Simulation summary

Ruthenium incorporated on the indium sublattice (Ru_{In}) (next to 4 P) in In3Al3P5Sb in Pm (1 in 6) was studied in PET-OMat-S (machine-learned potential), where its substitution energy equals 1.70 eV.
Within HSE, La3Cu4Zn7 in C2/m is found to have an average DOS within approximately ±0.4 eV of the Fermi level of 0.451 states/eV per atom.
Within LDA, In6Ga2PtO8 in Fm-3m is found to have a calculated maximum gap around the Fermi energy of 0.576 eV and a calculated gap between the highest occupied and lowest unoccupied levels of 0.576 eV.
A neutral gold vacancy defect (v_{Au}) in Mg3Pt2Au in P4/mmm (54-atom cell) was studied in r²SCAN, where its mean outward NN displacement Δr around the defect equals -0.020 Å and its largest host-atom relaxation distance equals 0.027 Å.
A (100) slab of Ta2MoGa2 in P4/mbm (13.4 Å film) was studied in GGA-PBEsol, where its average DOS within approximately ±0.2 eV of the Fermi level equals 0.598 states/eV per atom.
The (110) surface of monoclinic HfO2 in P21/c (7.2 Å film) was studied in r²SCAN, where its ionization potential (IP) equals 6.29 eV.
A neutral O interstitial in Li3BaNb4O12 in Im-3 (40-atom cell, from the pure elements) was studied in MACE-MPA-0 (machine-learned potential), where its defect formation enthalpy ΔHf equals -0.05 eV.
Within HSE, a (11-20) slab of Ba2AuO2I in R-3m (4.3 Å film) is found to have a calculated energy gap of 3.31 eV.
Within r2SCAN+SOC, Pt3Al in I4/mcm is found to have an average DOS within approximately ±0.4 eV of the Fermi level of 0.500 states/eV per atom.
A (010) slab of TaPd2 in Immm (7.7 Å film) was studied in r2SCAN+SOC, where its average DOS within approximately ±0.2 eV of the Fermi level equals 0.747 states/eV per atom.
A neutral palladium vacancy defect (v_{Pd}) (site 3 of 5) in HfPd14Ag in P4/mmm (32-atom cell) was studied in LDA, where its average DOS within approximately ±0.4 eV of the Fermi level equals 1.187 states/eV per atom.
Within r²SCAN, a neutral lanthanum vacancy defect (v_{La}) in LaCuO3 in P2_1/c (40-atom cell) is found to have a mean outward NN displacement Δr around the defect of 0.165 Å and a largest host-atom relaxation distance of 0.716 Å.
Within GGA-PBEsol, a (001) slab of Zr5Se4 in I4/m (7.2 Å film) is found to have an average DOS within approximately ±0.2 eV of the Fermi level of 0.832 states/eV per atom.
A (001) slab of α-gadolinium sesquisulfide (15.1 Å film) was studied in HSE12, where its net spin moment equals 2.80 μB/atom.
Within HSE, niobium incorporated on the scandium sublattice (Nb_{Sc}) in MgSc2Si2 in P4/mbm (1 in 12) is found to have an average DOS within approximately ±0.4 eV of the Fermi level of 0.268 states/eV per atom.
A (110) slab of TbPd2Sn in Fm-3m (9.5 Å film) was studied in GGA-PBEsol, where its net spin moment equals 1.49 μB/atom.